DFT results

Formula; Case; Theory; Remark; Nuclear quadrupole coupling constant C_Q of ⁷¹Ga [MHz]; EFG tensor asymmetry
amorphous InGaZnO₄ (a-InGaZnO₄); "Ga atom (bonded to 4 O; 3.32 Å from the defect) at an O vacancy holding two H (charge +2; as one H on metal and a hydroxyl; the missing O was bonded to 3 In and 1 Zn; nearest metals In at 1.8 Å, Zn at 2.0 Å, In at 2.4 Å, In at 2.6 Å and Ga at 3.5 Å)"; r²SCAN; "such values missed their lab check; a learned potential made the glass; includes a lasting rearrangement of the glass; the sign means little, as η is near 1"; -15.0; 0.92